Computed values

* BiCu₂RuO₆ [C2/c, monoclinic]: r²SCAN nearest neighbours (Cu–O) 1.87 Å, nearest neighbours (Ru–O) 1.92 Å, nearest neighbours (Bi–O) 2.13 Å
* BaAgScTe₃ [Cmcm, orthorhombic]: r2SCAN+rVV10 elastic constant (C44) 15.0 GPa, elastic constant (C55) 24.1 GPa, elastic constant (C66) 32.4 GPa
* LaScMg2 [P4/mmm]: r²SCAN volume 27 Å³ per atom
* Mg₄Pt₃Au [P4/mmm, tetragonal]: r²SCAN nearest neighbours (Mg–Pt) 2.72 Å, nearest neighbours (Mg–Au) 2.85 Å
* Sb3AsSe6 [P21/m]: r2SCAN+rVV10 (remark: elastically unstable) elastic constant (C46) 5.3 GPa
* Pu₂Os₃Si [R3̄m, rhombohedral]: r²SCAN colour CIELAB (L*) 82, colour CIELAB (a*) 2, colour CIELAB (b*) 5, colour CIELAB (C*) 5
* LiTlOs₂O₈ [C2/m, monoclinic]: r²SCAN mean spins with what they induce (Os) 1 μB
* ScHfGa6 [P4/mmm]: r²SCAN volume 17 Å³ per atom